{"compound": "La3Mg3Ru2", "space_group": "C2/m", "method": "r2SCAN meta-GGA", "resistivity–mean free path product along the worst axis [×10⁻¹⁶ Ω m²]": 26.7}